Simulation summary

We ran r2SCAN on C15 CaPd<sub>2</sub> (under an applied pressure of 1.5 GPa) and found that its minimum optical phonon frequency ω<sub>min</sub> at the Γ point (imaginary modes negative) is 66.19 cm⁻¹.

We ran PET-OMAD-S (machine-learned potential) on Al6NP3Sb2 (space group P3m1) and found that its minimum optical phonon frequency ω<sub>min</sub> at the Γ point (imaginary modes negative) is 29.18 cm⁻¹.

When cubic K3Bi (space group Fm-3m) (+2% uniaxial strain along [110], other dimensions held) is calculated with r2SCAN, the minimum optical phonon frequency ω<sub>min</sub> at the Γ point (imaginary modes negative) is 49.21 cm⁻¹.

We ran PET-OMat-S (machine-learned potential) on Hg<sub>4</sub>Zn<sub>2</sub>Se<sub>3</sub>Te<sub>3</sub> (space group Pm, monoclinic) and found that its minimum optical phonon frequency ω<sub>min</sub> at the Γ point (imaginary modes negative) is 15.06 cm⁻¹.